DFT results

SrCa3Ge4 (Cm) was studied in r2SCAN, where its mean distance from Sr to its 15 nearest neighbours equals 3.574 Å and its mean distance from Ca to its 15 nearest neighbours equals 3.563 Å.